Calculated properties

Within r²SCAN+rVV10, the reaction Hf(OtBu)4 → Hf(OtBu)3* + OtBu* (Hf(OtBu)4 = tetrakis(tert-butoxo)hafnium) at a full inhibitor layer of butanethiol (bound by BuSH → C4H9S* + ½ H2; 6.1 per nm²) on clean (111) surface of copper (supercell area of 1.48 nm²) (remark: not checked against measurements; a higher saddle may lie on the way; a surface atom is drawn up, over an unknown barrier; an inhibitor lifts off the surface, over an unknown barrier; an unconfirmed saddle; includes a rearrangement of the surface; the inhibitors move aside, over an unknown barrier) is found to have a transition-state energy (relative to the separated reactants) of 2.51 eV, an activation barrier (from the adsorbed state) of 3.07 eV and a shift of the transition-state energy by the inhibitor (inhibited less uninhibited surface, each at its best site) of 3.54 eV. The reaction Si-CH3 + H2O → Si-OH + CH4 of one molecule with one Si-CH3 bond in a-SiC:H with 42 at.% H (modeled as Si40C44H60) (at one 1.89 Å bond picked for a low product, with the attacked Si bonded to 3 C and 1 Si, and the leaving C to 3 H and 1 Si at angles of 107°, 107° and 119° to the bond) was studied in r²SCAN+rVV10 (remark: the glass is a bond-switching model), where its zero-point correction to the energy of the molecule beside the bond before it reacts (relative to the free gas and the empty glass) equals 0.10 eV, its zero-point correction to the transition-state energy (relative to the free gas and the empty glass) equals -0.06 eV and its zero-point correction to the reaction energy (from the free gas and the empty glass, with the by-product removed to the gas) equals 0.01 eV. Within PBE0-D3(BJ)//ωB97X-D3(BJ), the gas-phase ion-pair formation e⁻ + Si(NMe2)2(NEtMe) → Si(NMe2)2⁺ + NEtMe⁻ + e⁻ (remark: not checked against measurements) is found to have a thermochemical threshold energy at 0 K of 8.86 eV. AuAl (#11) (Au-rich by 0.2 at.%, β = 92°) was studied in r²SCAN + transition-state theory with r²SCAN vibrations (remark: this method missed its lab check on diffusion in compounds; a lower path may exist), where its Arrhenius activation energy at 300 °C of the net-transport (not tracer) diffusivity of whole formula units (across (100)) equals 1.10 eV, its log10 of the net-transport (not tracer) diffusivity of whole formula units in cm²/s at 100 °C (across (100)) equals -19.2, its log10 of the net-transport (not tracer) diffusivity of whole formula units in cm²/s at 300 °C (across (100)) equals -13.9, its log10 of the net-transport (not tracer) diffusivity of whole formula units in cm²/s at 400 °C (across (100)) equals -12.5, its prefactor of the net-transport (not tracer) diffusivity of whole formula units (across (100)) equals 5e-05 cm²/s and its activation volume of the net-transport (not tracer) diffusivity of whole formula units (across (100)) equals 0.73 atomic volumes.